Simulation summary

[r²SCAN+rVV10] (Be, Zr) co-doped layered hexagonal AlN with 4.17% Be and 4.17% Zr on the cation sites, layers held flat, zero external stress, random alloy modelled by one Al44Be2Zr2N48 SQS: effective coordination of Al atoms = 4.6, average bond length of Al = 1.944 angstrom, effective coordination of Be atoms = 3.8, average bond length of Be = 1.871 angstrom, effective coordination of Zr atoms = 4.8, average bond length of Zr = 2.077 angstrom
[r²SCAN ΔSCF on r²SCAN+rVV10 geometries] bare (010) β-Ga2O3, C atom (in C2H5Zn; bonded to 2 H, C and Zn) of reacted ZnEt2 (split into C2H5Zn (on Ga and O) and C2H5 (on Ga)), surface coverage 0.73 nm⁻² (remark: its lab check passed, but had no case like this; the surface is metastable, as it has a lower form; other products may be lower): C 1s binding energy (referenced to the vacuum level of the adsorbate-free surface, calibrated to one measured line) = 290.72 eV
[r²SCAN ΔSCF] amorphous In-Ga oxide (In:Ga = 1:2), O atom (of a hydroxyl; neighbours In at 2.22 Å (which has 6 O), In at 2.24 Å (7 O), In at 2.35 Å (6 O); H at 0.984 Å; 0.98 Å from the defect) at interstitial H (charge +1; as a hydroxyl; nearest metals Ga at 2.4 Å, In at 2.6 Å, In at 2.7 Å, In at 2.9 Å and Ga at 3.1 Å) (remark: a learned potential made the glass; without the cell's charged background, about 0.2 eV higher per unit of positive charge): oxygen 1s core-level binding energy minus its mean value in the film without defects = 0.94 eV
[DFT-HSE06] O vacancy with 2 N in place of 2 O beside it near the interface of Al2O3 on Al0.25Ga0.75N(0001), 0.8 Å into amorphous Al2O3 from interface 1 (Ga face, (0001), of Al0.25Ga0.75N) (remark: one site in one model): net magnetic moment (spin only) in charge state -1 = 1 μB, peak single-atom spin from Hirshfeld population analysis, on Ga, in the -1 charge state = 0.39 μB
[DFT-r2SCAN] cubic OsAl (#221), vacancy-assisted Sc migration, substitutional on the Al site, paired with V_Al (remark: in the lowest pair an atom of Os has filled the Al vacancy and left its own site empty): scandium Bader net charge in the minimum-energy state = 1.54 e, magnetic moment of the scandium atom in the minimum-energy configuration = 0 μB, ΔV_rel (ground state) = 4.8 Å³, minimum Sc-Os distance in the ground state = 2.67 angstrom, minimum Sc-Al distance in the ground state = 2.92 angstrom
[PBEsol on r²SCAN+rVV10 geometries] Y-doped rock-salt MgO (2 Y replacing Mg, 1 Mg vacancy, 16 formula units), zero-stress geometry in C2, lowest-energy atomic arrangement found, axes chosen so that apc ≤ bpc ≤ cpc (remark: not checked against measurements): a-axis Born effective charge averaged over the Mg atoms = 2.00 e, mean magnesium dynamical effective charge along the b axis = 2.01 e, mean Born effective charge Z*cc of Mg = 2.01 e, a-axis Born effective charge averaged over the Y atoms = 3.67 e, mean yttrium dynamical effective charge along the b axis = 3.56 e, mean Born effective charge Z*cc of Y = 3.56 e
[ωB97M-V without VV10//ωB97X-D3(BJ)] gaseous YH(NEtMe)2, name: bis(ethylmethylamido)hydridoyttrium: permanent dipole moment (PDM) = 2.05 D
[r²SCAN+rVV10] amorphous HfO2 bearing 6.7 fluorine atoms per square nanometer, Cl atom (bonded to Al, and to Hf of the surface; one of 2 alike) of intact adsorbed AlCl3, surface coverage 0.84 nm⁻² (remark: one small patch, and a learned potential made the glass; the surface is metastable, as it has a lower form): Cl–Al bond length = 2.15 angstrom, Cl–Hf bond length to the surface = 2.77 angstrom, vertical offset Δz from the highest non-H atom of the pre-adsorption surface = 0.0 angstrom
[rev-vdW-DF2] the reaction Al(CH3)3F* + ZrF3* → Al(CH3)2F* + Zr(CH3)F3* on Al-terminated D023-ZrAl3(110) (remark: the saddle is only one stage's, and another may be higher; DFT didn't follow the whole path): Al–C distance in the transition state, breaking bond = 3.32 angstrom, carbon-zirconium distance in the activated complex (bond being formed) = 2.27 angstrom, ν‡ (magnitude of the imaginary frequency, fixed slab) = 86 1/cm, q_ads(TS), net Bader charge = -1.02 e, ΔE_ZPE‡ for the forward reaction = -0.01 eV
[DFT-r2SCAN] MgO, B_Mg–B_Mg complex, charge +2, atom: B with 3 O at 1.38 to 1.41 Å and 3 Mg at 2.40 to 2.43 Å, part of the defect: net Bader charge on B in the ground state = 2.33 e
[harmonic transition-state theory on RPBE//rev-vdW-DF2] surface step WOF4* + H* → WOF3* + HF* on the Si-terminated (112) surface of tetragonal WSi2 with 7.2 pre-adsorbed H per nm², surface cell area 1.24 nm² (remark: the layer rearranges into a higher form than its reference, and a lower one may exist; may be too fast, as any rise to the separated fragments isn't counted): base-10 logarithm of the per-site forward rate constant in s⁻¹ at 200 °C and unit coverages = -3.1, base-10 logarithm of the per-site forward rate constant in s⁻¹ at 300 °C and unit coverages = -0.2, base-10 logarithm of the per-site forward rate constant in s⁻¹ at 400 °C and unit coverages = 1.8
[optB86b-vdW on r²SCAN geometries] RuTi (Pm-3m), dissolved Li, rich limits set by the pure elements or spontaneous vacancies, ignoring other compounds (remark: the same calculation in r2SCAN missed its lab check; this route is in doubt): equilibrium activation energy for diffusion by the Ru vacancy mechanism, relative to its most stable site (Ru-rich limit) = 8.69 eV, activation energy for Ru-vacancy-mediated diffusion at equilibrium under Ti-rich conditions, referenced to the most stable site = 5.14 eV